B3LYP-D4/C-PCM gives the first reaction intermediate formed when the HF2⁻ ion cleaves the Y-O bond of Y(OH)2(H2O)-OY(OH)2(H2O) (a model cluster for Y2O3) in aqueous solution (3 further explicit waters, etchant at 1 mol/L, a path on which the metal first binds the new group; at this point: with the bond whole and a new group other than water on the metal) an internuclear distance of the scissile Y–O bond to the leaving group of 2.298 Å, an Y–F distance to the incoming group of 2.132 Å and an angle between the newly bound group and the leaving group at the reaction center of 168 deg.
B3LYP-D4/C-PCM gives the intermediate in the aqueous cleavage of the Y-O bond of Y(OH)2(H2O)-OSi(OH)3 (a cluster model of a silicate of Y) by HCl (3 further explicit waters, etchant at 1 mol/L, its parts already together, a path on which the metal first binds the new group; at this point: with the bond whole and a new group other than water on the metal) an internuclear distance of the scissile Y–O bond to the leaving group of 2.206 Å, an Y–Cl distance to the incoming group of 2.643 Å and an angle between the newly bound group and the leaving group at the reaction center of 100 deg.
B3LYP-D4/C-PCM gives the first intermediate in H3PO4-induced Y–O bond rupture in water for an Y(OH)F(H2O)–OY(OH)2(H2O) cluster representing Y2O3 (3 further explicit waters, etchant at 1 mol/L, a path on which the metal first binds the new group; at this point: with the bond whole and a new group other than water on the metal) an internuclear distance of the scissile Y–O bond to the leaving group of 2.266 Å.
B3LYP-D4/C-PCM gives the YF2(H2O)–OY(OH)2(H2O) molecule in water (before any attack on the bond shown by the dash, its lowest tautomer has a proton moved) an internuclear distance of the scissile Y–O bond to the leaving group of 2.232 Å.
B3LYP-D4/C-PCM gives the intermediate in the aqueous cleavage of the Y-O bond of Y(OH)F(H2O)-OY(OH)2(H2O) (a cluster model of Y2O3) by HF with H3O⁺ (3 further explicit waters, etchant at 1 mol/L, its parts already together, a path on which the metal first binds the new group; at this point: with the bond whole and a new group other than water on the metal) an internuclear distance of the scissile Y–O bond to the leaving group of 2.259 Å.
B3LYP-D4/C-PCM predicts that the first intermediate in the aqueous cleavage of the Y-O bond of YCl2(H2O)-OY(OH)2(H2O) (a cluster model of Y2O3) by HF (3 further explicit waters, etchant at 1 mol/L, a path on which the metal first binds the new group; at this point: with the bond whole and a new group other than water on the metal) has an internuclear distance of the scissile Y–O bond to the leaving group of 2.292 Å, an Y–F distance to the incoming group of 2.151 Å and an angle between the newly bound group and the leaving group at the reaction center of 87 deg.
B3LYP-D4/C-PCM gives the second transition state in the aqueous cleavage of the Y-O bond of Y(OH)2(H2O)-OSi(OH)3 (a cluster model of a silicate of Y) by HF with H3O⁺ (3 further explicit waters, etchant at 1 mol/L, its parts already together, a path on which the metal first binds the new group; at this point: 2 H transfers) an internuclear distance of the scissile Y–O bond to the leaving group of 2.369 Å and an imaginary frequency (absolute value) of 1007 cm-1.
ωB97X-D3(BJ) gives gaseous Y(OMe)2⁺ (singlet, cation of: dimethoxoyttrium) a distance from central Y to ligand O of 1.941 Å and a θ(O–Y–O) of 116 deg.